DFT results

Calculations on MgTi5N6 (C2/m) with r2SCAN meta-GGA yield a reflectance (450 nm) of 15 %, a reflectance (550 nm) of 28 %, a reflectance (633 nm) of 69 % and a reflectance (650 nm) of 73 %.
Calculations on Ca2Ni3CuSn4 (P-4m2) with r2SCAN meta-GGA yield a reflectance (450 nm) of 39 %, a reflectance (550 nm) of 49 %, a reflectance (633 nm) of 58 % and a reflectance (650 nm) of 60 %.